Computed values

ωB97M-V//ωB97X-D3(BJ) run on the gas-phase dissociative ionization e⁻ + AlH(NMe2) → AlH + NMe2⁺ (rearranged) + 2 e⁻ (remark: not checked against measurements) finished: minimum energy thermochemically required for the reaction at 0 K = 8.06 eV
LC-ωPBE-D3(BJ)/SMD//B3LYP-D4 run on transformation of HF plus GeH(GeH3)(SiH3)2 into GeF(GeH3)(SiH3)2 plus H2 under aqueous conditions, in pure water, 1 M undissociated molecules, continuum solvation only (remark: checked against only a few measurements; the continuum hydrates HF too weakly) finished: Δ_rG(25 °C) = -12.1 kJ mol⁻¹
DFT-HSE06 run on Al8SbAs7 (F-43m), Sr on Al's site, an ordered alloy, on the 16e site with 4 As neighbours at a mean 2.48 Å finished: d_min(Sr–As), q = 0 = 2.86 Å, Sr displacement from the ideal lattice site, charge state 0 = 0.50 Å, d_min(Sr–As), q = -1 = 2.87 Å, Sr displacement from the ideal lattice site, charge state -1 = 0.06 Å
DFT-r2SCAN run on GaP (gallium phosphide) (F-43m), In_Ga at the P core of the 90° Shockley partial dislocation, Burgers vector 1/6⟨112⟩, line along ⟨110⟩, glide plane (111), core structure: glide set, with the double-period reconstruction, one defect per 15.4 Å of line (remark: this method missed its lab check in Si; the core shifts or is rebuilt, so it depends on the defects' spacing; includes the potential of a charged line, which depends on the cell) finished: binding energy to the dislocation (positive = attractive) at a Fermi level 0.45 eV above the VBM = 0.35 eV, binding energy to the dislocation (positive = attractive) at a Fermi level 1.15 eV above the VBM = 1.17 eV